Computed values

Task: estimate the PBEsol result for Co2Pt (space group Fd-3m) (spins tetrahedral).
Answer: net moment 0.00 μB/atom

Q: What does PBEsol give for RuNi (space group Pm-3m) (on the lattice of NiCu)?
A: The net moment is 0.00 μB/atom.

Q: What does HSE06 give for CrCuIn2S4 (space group Amm2)?
A: The net moment is 0.62 μB/atom.

Q: What does PBEsol give for Fe2Pt7 (space group P-31m) (+1% uniaxial strain along [0001])?
A: The net moment is 0.93 μB/atom.

Task: estimate the optPBE-vdW result for OsNa2Cl6 (space group R-3) (-1.5% biaxial strain in the (0001) plane, other dimensions held).
Answer: net moment 0.22 μB/atom

Task: estimate the HISS result for Pt6CrTa (space group P-6m2).
Answer: net moment 0.47 μB/atom

Task: estimate the WC result for Ruddlesden–Popper V2Sr3O7.
Answer: net moment 0.10 μB/atom

Q: What does PBEsol give for Fe5Ir4 (space group I4/mmm) (+3.6% shear strain between [110] and [001]) (remark: not the ground state)?
A: The net moment is 0.87 μB/atom.

Q: What does HLE17 give for SnIrCoMg (space group F-43m) (-1.5% biaxial strain in the (110) plane)?
A: The net moment is 0.25 μB/atom.

Task: estimate the r²SCAN result for CuFr2F5 (space group P4/mmm).
Answer: net moment 0.23 μB/atom

Task: estimate the r²SCAN result for AgPt4CoRu2 (space group P4/mmm).
Answer: net moment 0.85 μB/atom

Q: What does PBEsol give for Co3Cr (space group Pmmn) (remark: doubtful)?
A: The net moment is 0.30 μB/atom.